compound; symmetry; case; method; remark; result
trigonal In2Au5Sb2; P-3m1; (10-10) face, 14.2 Å film; DFT-r2SCAN; -; mean density of states in a window of roughly ±0.2 eV centred on EF 0.351 states/eV per atom
trigonal NiTi3S6; P-31c; point defect Co_Ni, 1 in 4; GFN1-xTB (tight binding); -; mean density of states in a window of roughly ±0.4 eV centred on EF 1.906 states/eV per atom
ZrPd14Sn; P4/mmm; -; DFT-r2SCAN; -; mean density of states in a window of roughly ±0.4 eV centred on EF 0.918 states/eV per atom
triclinic AgRhP2O8; P-1; neutral point defect Ag_P, 36-atom cell; HISS; -; "net spin magnetization integrated over the cell 2 μ_B; largest atomic spin magnetic moment 0.875 μ_B"
orthorhombic Pb2Si2GeC3; Amm2; -; DFT-PBEsol; -; V/N 16.7 Å3/atom
rhombohedral Al2NiSr; R-3m; (11-20) face, 12.5 Å film; DFT-r2SCAN; -; "average nearest-neighbor distance 2.633 Å; film thickness (nucleus to nucleus) 11.18 Å; shortest interatomic distance d_min 2.331 Å"
cubic Sn6GaBa2; Fm-3m; -; optB88-vdW; doubtful; mean density of states in a window of roughly ±0.2 eV centred on EF 0.403 states/eV per atom
tetragonal TaVO4; I-4m2; point defect Ti_V, 1 in 5; DFT-PBEsol; -; substitution energy -2.04 eV
Ba2ZnN2; I4/mmm; neutral Ba interstitial, 25-atom cell, from the pure elements; MACE-MPA-0 (machine-learned potential); -; E_form 2.64 eV
tetragonal Cu2SrAsSb; P4/nmm; (100) face, 4.4 Å film; r2SCAN+SOC; -; work function Φ 3.95 eV
trigonal ZrHf2C2N; P-3m1; (10-10) face, 8.4 Å film; PET-OMat-S (machine-learned potential); -; specific surface energy 3.41 J m-2
orthorhombic Ag5Pd; Cmmm; (100) face, 6.1 Å film; r2SCAN+SOC; doubtful: it includes the strain energy of another functional's geometry; specific surface energy 1.14 J m-2
tetragonal Hf2Sb; I4/mmm; point defect Cd_Sb, 1 in 16; optB88-vdW; doubtful: it includes the strain energy of another functional's geometry; substitution energy 0.98 eV
LiH2SeI; Pmma; Sb substituting for Se, 1 in 8; DFT-HSE06; -; "calculated highest occupied to lowest unoccupied eigenvalue gap 1.853 eV; net spin magnetization integrated over the cell 1 μ_B"
monoclinic Zn6AuPt2; C2/m; (001) face, 15.7 Å film; BEEF-vdW; -; calculated band gap Eg 0.00 eV
rhombohedral CuAg3; R-3m; -; EAM (force field); -; incompressibility 117 GPa
CuAs3O8; C2/m; Ni substituting for Cu, 1 in 4; vdW-DF; doubtful: the moment doesn't fit the electron count, so bands are partly filled on this k-mesh; "net spin magnetization integrated over the cell 2.821 μ_B; largest atomic spin magnetic moment 1.550 μ_B"
trigonal AlCu2Ni3; P-3m1; (0001) face, 6.2 Å film; DFT (LDA); doubtful; mean density of states in a window of roughly ±0.2 eV centred on EF 1.179 states/eV per atom
orthorhombic Al3GaInN5; Imm2; neutral point defect In_Al (site 1 of 3), 50-atom cell; DFT-HSE06; -; "mean outward NN displacement Δr around the defect 0.215 Å; maximum displacement of a host atom from its unrelaxed position 0.230 Å"
La4RuGa2; P1; neutral Ru-on-La antisite (site 4 of 8), 28-atom cell, from the pure elements; DFT-HSE06; doubtful: it includes the strain energy of another functional's geometry; E_form 1.23 eV
rhombohedral Ga3In5P4As4; R3m; neutral point defect V_P (site 2 of 4), 48-atom cell, from the pure elements; r2SCAN+D3(BJ); doubtful: it includes the strain energy of another functional's geometry; E_form 3.23 eV
tetragonal Co2IrTi; P4/mmm; -; MVS; -; mean density of states in a window of roughly ±0.4 eV centred on EF 1.175 states/eV per atom
AgBaSi; -; (11-20)-oriented film, about 11 Å thick (on the ordered crystal's own axes), with Cu for the outermost Ag; DFT-PBEsol; -; calculated band gap Eg 0.00 eV
rock salt rubidium bromide; Fm-3m; point defect S_Br, 1 in 16; SevenNet-0+D3(BJ) (machine-learned potential); -; substitution energy 2.61 eV